| Formula | Space group | Case | Theory | Atomic spin population (Voronoi partitioning) [electrons] |
|---|---|---|---|---|
| monoclinic HfO2 | P21/c | C on O's site next to F on O's site, charge +2, spin 1/2, on the O site with 3 Hf at a mean 2.08 Å and the O site with 3 Hf at a mean 2.08 Å, about C1 symmetry, nucleus: Hf with 5 O at 2.09 to 2.16 Å, 1 C at 2.20 Å and 1 F at 2.25 Å, 2.2 Å from the atom with the most spin | PBEsol on HSE06 geometries | 0.035 |
| 4H-silicon carbide | P6_3mc | silicon-site tungsten (W_Si), 4H polytype, charge -1, spin 3/2, on the hexagonal site of Si, about C3v symmetry, nucleus: W with 4 C at 2.03 to 2.09 Å, part of the defect and with the most spin | DD-PBE0 on HSE06 geometries | 1.587 |
| diamond cubic silicon | Fd-3m | substitutional tungsten (W_Si), charge 0, spin 1, about Td symmetry, nucleus: Si with 4 Si at 2.36 Å, 4.53 Å from the atom with the most spin, mean of 12 alike | HSE06 | 0.002 |
| β-Si3N4 | P63/m | C on N's site next to a vacancy of N, charge -1, spin 1/2, on the N site with 3 Si at a mean 1.73 Å and the N site with 3 Si at a mean 1.74 Å, about Cs symmetry, nucleus: Si with 3 N at 1.75 to 1.77 Å, with the most spin | DD-PBE0 on HSE06 geometries | 0.429 |